First-principles data

| compound | symmetry | case | theory | remark | result |
|---|---|---|---|---|---|
| HfI4/HfSi(210) (Si termination, lattice parameters b < c < a) | - | - | r²SCAN+rVV10//rev-vdW-DF2 | the same calculation in rev-vdW-DF2 missed its lab check on binding energies | ΔG_ads (harmonic approximation, 200 °C, 10 Pa) -2.14 eV; ΔG_ads (harmonic approximation, 300 °C, 10 Pa) -1.86 eV; ΔG_ads (harmonic approximation, 400 °C, 10 Pa) -1.58 eV |
| non-crystalline In-Zn oxide of metal composition In:Zn = 2:1 | - | O atom (bonded to 4 In; 3.21 Å from the defect) at an O vacancy holding one H (charge +1; as H on metal; the missing O was bonded to 2 In and 1 Zn; nearest metals Zn at 1.8 Å, In at 2.1 Å, In at 2.6 Å, In at 3.7 Å and Zn at 3.8 Å) | DFT-r2SCAN | such values missed their lab check; a learned potential made the glass; includes a lasting rearrangement of the glass | ¹⁷O quadrupole coupling C_Q (eQV_zz/h) -2.71 MHz; electric field gradient asymmetry parameter 0.33 |
| RuH2(PF3)2* → RuH2(PF3)* + PF3* on Al/Ru-terminated RuAl(110) | - | - | harmonic transition-state theory on RPBE//rev-vdW-DF2 | a ligand is bound by another atom than usual | log10 of the reverse rate coefficient in s⁻¹ per surface site at 300 °C, for unit coverages of the reacting species 8.9 |
| reaction Hf(NH3)Cp2Cl2* → Hf(NH3)Cp2Cl* + Cl* on Hf/N-terminated HfN(100) | - | - | harmonic transition-state theory on rev-vdW-DF2 | this method missed its lab check on barriers; no saddle, as the path falls straight to the products | log₁₀ of the forward rate constant k_f (s⁻¹) at 200 °C 10.3; log₁₀ of the forward rate constant k_f (s⁻¹) at 300 °C 10.8; log₁₀ of the forward rate constant k_f (s⁻¹) at 400 °C 11.2; log10 of the reverse rate coefficient in s⁻¹ per surface site at 300 °C, for unit coverages of the reacting species 5.9 |
| bixbyite indium sesquioxide | - | substitutional zinc impurity at the indium site next to a substitutional gallium impurity at the indium site (Zn_In–Ga_In), charge 0, spin 1/2, on the In site with 6 O at a mean 2.18 Å and the In site with 6 O at a mean 2.19 Å, about C1 symmetry, nucleus: Ga with 6 O at 1.97 to 2.12 Å, part of the defect, 2.12 Å from the atom with the most spin | DFT-HSE06 | a lower, rearranged state exists | nuclear quadrupole coupling constant (NQCC) of gallium-69 15.6 MHz; asymmetry parameter η 0.85; site spin magnetisation (Voronoi-cell integration) -0.007 electrons; integrated s spin density inside the atomic PAW sphere -0.003 electrons; spin-up minus spin-down p occupation in the atom's PAW sphere -0.005 electrons; d-orbital spin population in the atom's PAW sphere -0.001 electrons |
| non-crystalline In-Ga oxide of metal composition In:Ga = 1:2 | - | O atom (bonded to 2 In and 2 Ga; 3.56 Å from the defect) at an O vacancy (charge +2; the missing O was bonded to 1 In and 2 Ga; nearest metals Ga at 2.1 Å, In at 2.1 Å, Ga at 2.2 Å, Ga at 2.6 Å and Ga at 3.4 Å) | DFT-r2SCAN | such values missed their lab check; a learned potential made the glass | ¹⁷O quadrupole coupling C_Q (eQV_zz/h) 3.30 MHz; electric field gradient asymmetry parameter 0.47 |
| w-aluminum nitride | - | aluminum vacancy next to a substitutional gallium impurity at the aluminum site (V_Al–Ga_Al), net spin 1 μB at charge -2 and 0 μB at charge -3, in a metastable form at charge -2 | HISS | this method missed its lab check | (-2/-3) level relative to the valence band maximum 3.36 eV; (-2/-3) level's depth below the conduction band minimum 3.26 eV |
| amorphous In-Ga-Zn oxide (In:Ga:Zn = 10:1:1) | - | In atom (bonded to 6 O at 2.06 to 2.51 Å), defect-free, quenched sample 6 | HSE06 on r²SCAN geometries | such values missed their lab check, which had only other elements; a learned potential made the glass | indium-115 quadrupolar coupling C_Q -361 MHz |
| alpha-aluminium oxide | #167 | substitutional nickel impurity at the aluminum site (Ni_Al), net spin 2 μB at charge -1 and 1 μB at charge -2 | HSE06 + one-dimensional multiphonon theory | other routes probably dominate; depends on where the coupling is taken; such values missed their lab check badly, and real capture can be far faster | direct MPE electron capture cross section at 300 K (initial charge -1) 1.8e-19 cm²; direct MPE electron capture cross section at 150 K (initial charge -1) 4.7e-20 cm²; direct MPE electron capture cross section at 450 K (initial charge -1) 3.2e-19 cm²; electron capture coefficient C_n at 300 K by direct multiphonon capture, initial charge state -1 3.4e-12 cm³/s; E_σ for electron capture near 300 K, initial charge state q = -1 0.04 eV |
| tetragonal GaAlSb2 | #115 | substitutional ruthenium impurity at the aluminum site (Ru_Al), an ordered alloy | DFT-HSE06 | - | nearest-neighbour Ru–Sb distance, charge state 0 2.55 Å; displacement of Ru from the lattice site in charge state 0 0.08 Å; nearest-neighbour Ru–Sb distance, charge state -1 2.56 Å; displacement of Ru from the lattice site in charge state -1 0.03 Å; nearest-neighbour Ru–Sb distance, charge state -2 2.58 Å; displacement of Ru from the lattice site in charge state -2 0.01 Å |
| vapor-phase conversion of Ti(CH3)Cl3 and Al(C2H5)3 into Ti(C2H5)Cl3 and Al(C2H5)2(CH3) by exchange of ligands | - | - | PBE0-D3(BJ)//ωB97X-D3(BJ) | not checked against measurements | singlet TS enthalpy at 298 K with respect to the isolated reactants (step 2 of 2) -2.3 kJ/mol |
| cubic iridium (Ir) | #225 | W randomly substituted for Ir, 5.8 per 100 lattice sites | DFT-PBEsol | - | rms displacement u_rms of atoms from their lattice sites 0.03 Å; largest principal strain against the perfect crystal at equal volume, in any cell, uncertain by up to 2 points 0.1 % |
| reaction Sc(Me-amd)3* → Sc(Me-amd)2* + Me-amd* on Sc/Si-terminated ScSi(010) (axes c < a < b) | - | Me-amd: N,N'-dimethylacetamidinate | rev-vdW-DF2 | DFT didn't follow the whole path | TS Sc···N distance (bond cleavage) 3.28 Å; magnitude of the imaginary vibrational wavenumber at the saddle point, slab kept rigid 42 cm⁻¹; net QTAIM charge on the adsorbate in the transition state -1.57 e; ΔE_ZPE‡ for the forward reaction -0.09 eV |
| antiferrodistortive strontium titanium oxide | - | substitutional manganese impurity at the titanium site (Mn_Ti), charge -2, spin 5/2, about Ci symmetry, nucleus: O with 1 Ti at 1.81 Å, 1 Mn at 2.08 Å and 4 Sr at 2.66 to 2.85 Å, 2.08 Å from the atom with the most spin, mean of 6 alike | PBEsol on HSE06 geometries | some of the distortion may be the host's own; the sign means little, as η is near 1 | ¹⁷O NQCC -0.55 MHz |
| unimolecular decomposition of WCl2Br3(g) to WClBr3(g) and Cl(g) | - | - | CCSD(T)//ωB97X-D3(BJ) | not checked against measurements; some of this molecule's thresholds have a large triples correction | D_0 2.65 eV |
| non-crystalline In-Zn oxide of metal composition In:Zn = 1:1 | - | O atom (bonded to 3 In and 1 Zn; 3.04 Å from the defect) at an O vacancy holding two H (charge 0; as two H on metals; the missing O was bonded to 2 In and 2 Zn; nearest metals Zn at 2.0 Å, In at 2.1 Å, Zn at 2.5 Å, In at 2.7 Å and In at 3.4 Å) | DFT-r2SCAN | not checked against measurements; a learned potential made the glass; the structure isn't a minimum in HSE06; with the core hole its sign may differ | initial-state ΔBE(O 1s) vs. the O mean in the defect-free film 0.07 eV; O 1s BE shift (initial state only, same atom, defective minus pristine) 0.00 eV |
| hexafluoroacetylacetone (enol) adsorbed on hydroxylated monoclinic HfO2(001), with 7.6 bridging OH per nm² | - | coverage 0.95 per nm², reacted: split into C5HO2F6 (on Hf) and H (on O), 1 O-H bond opened | ωB97M-V//r²SCAN+rVV10 | not checked against measurements; other products may be lower | reactive adsorption energy from the gas (negative if exothermic) -1.67 eV |
| reaction Cu(hfac)2(g) + H2(g) → Cu(s) + 2 Hhfac(g) | - | Hhfac: hexafluoroacetylacetone (enol), hfac: hexafluoroacetylacetonate | optB88-vdW//rev-vdW-DF2 | this method missed its lab check, putting depositions too far uphill | ΔE_el for the reaction -0.86 eV; free energy change of the reaction at 200 °C, 1 bar of each gas -0.99 eV; free energy change of the reaction at 300 °C, 1 bar of each gas -1.04 eV; free energy change of the reaction at 400 °C, 1 bar of each gas -1.09 eV |
| process e⁻ + Rh(SiH3)(CO)3 → Rh(SiH3)(CO)2⁻ + CO (DEA, gas phase) | - | - | CCSD(T)//ωB97X-D3(BJ) | not checked against measurements | thermochemical threshold at 0 K -0.29 eV |
| Zn2SnO4 (P4122) with a 3.12% In fraction on the Zn sublattice (7.7×10²⁰ cm⁻³) | - | periodic array of neutral dopants, site beside 6 O, at the undoped r2SCAN lattice, site symmetry 2, no spin-orbit coupling | DFT-r2SCAN | the same calculation in HSE06 missed its lab check; another form is close in energy, and other methods may prefer it | height of the Fermi level above the valence band top 2.927 eV; blue shift of the absorption edge 0.917 eV; electron optical mass 0.398 m₀; bare plasma frequency ω_p 1.63 eV |
| bare Ru(0001) surface | - | band of the bend of CH bonded to two C and Ru (mixed with the rock of CH3 bonded to C; the 3rd highest in wavenumber of 4 such; 2 modes per cell) at the reacting site after the step Cu(acac)2 → Cu(acac)* + acac*, 1.0 nm² cell | r²SCAN+rVV10 | such values missed their lab check in r2SCAN+rVV10; the product may have lower forms | harmonic vibrational frequency (intensity-weighted average) 917 cm⁻¹ |
| Ga_Cd-doped wurtzite CdS (P63mc, 6.25% of Cd sites, 1.2×10²¹ cm⁻³) | - | periodic array of neutral dopants, at the undoped r2SCAN+rVV10 lattice, no spin-orbit coupling | LAK on r²SCAN geometries | not checked against measurements | Fermi level position above the CBM (pristine host, same electron density, compensating jellium) 1.286 eV |
| an extra F atom in amorphous Ru72B28 | - | in one cell, at the highest saddle of the easiest endless path, with nearby atoms Ru 2.05, B 2.18, Ru 2.23, Ru 2.26, Ru 2.27, Ru 2.48 Å away, without zero-point energy | PBEsol on rescaled r²SCAN geometries | not checked against measurements; a site's energy may be too low, if the glass itself settled; a most stable site has a host atom moved to another place, and a lower one may have been missed; for H in metallic glasses such barriers are mostly above the measured ones; a learned potential made the glass | diffusion activation energy E_D 2.00 eV |
| non-crystalline InGaZnO4 carrying 6.9 OH per nm² of surface | - | C atom (bonded to 2 H, C and In) of intact adsorbed (3-dimethylaminopropyl)dimethylindium, coverage 0.86 per nm² | HSE06 ΔSCF on r²SCAN+rVV10 geometries | its lab check passed, but had no case like this; one small patch, and a learned potential made the glass; the surface is metastable, as it has a lower form; partly dissociated, with a bond stretched by over 18%; a bond of the surface opens | binding energy E_b of the carbon 1s level with respect to the vacuum level of the surface without adsorbates (calibrated to one measured line) 288.34 eV |